Simulation summary

Calculations on a surface F atom (bonded to Al of the adsorbate; accepting an H bond from N; 0.8 Å above the adsorbate-free surface's top heavy atom) beside reacted AlMe3 (split into C2H6AlF (with F from the slab, with no bond to the surface) and CH3 (on Si)) on β-Si3N4(0001) with 6.0 F and 6.0 NH per nm² (θ = 0.67 nm⁻²) with r2SCAN+rVV10 (remark: other products may be lower) yield a d(F–Al_ads) of 1.69 Å and a H-to-acceptor distance in the hydrogen bond received from nitrogen of 2.03 Å.
Calculations on an F atom (bonded to Al of the surface; one of 2 alike) of reacted SiF2 (split into Si (on O) and 2 × F (on Al)) on bare, unpassivated (0001) surface of the α polymorph of Al₂O₃ (θ = 0.73 nm⁻²) with r2SCAN+rVV10 (remark: other products may be lower) yield a r(F_ads–Al_surf) of 1.65 Å and a vertical distance above the highest heavy atom of the adsorbate-free surface of 2.2 Å.
Calculations on an F atom (bonded to Al and Ru of the surface) of reacted WF6 (split into F4W (on Al and Ru) and 2 × F (on Al and Ru)) on RuAl(110) (clean surface) (θ = 1.00 nm⁻²) with r2SCAN+rVV10 (remark: other products may be lower) yield a r(F_ads–Al_surf) of 1.77 Å, a r(F_ads–Ru_surf) of 2.20 Å and a vertical distance above the highest heavy atom of the adsorbate-free surface of 1.5 Å.